formula & symmetry & functional & remark & mixing enthalpy with respect to P4/nmm Sc$_{2}$As and P4/nmm Hf$_{2}$As [meV atom⁻¹] \\
\hline
HfScAs (hafnium scandium arsenide) & Pmm2 & GGA-PBEsol & doubtful & 36.23 \\